Calculated properties

Calculations on gaseous InCl2(iPr-amd) (name: dichloro(N,N'-diisopropylacetamidinato)indium) with G0W0@ωB97X-D3(BJ)//ωB97X-D3(BJ) (remark: not checked against measurements) yield an ionization energy of occupied level 32, counted from the highest, degenerate levels grouped of 29.8 eV.